Computed values

NbRuC [P3m1] | DFT-HSE06 (remark: doubtful: it includes the strain energy of another functional's geometry) | energy of formation -0.2 eV/atom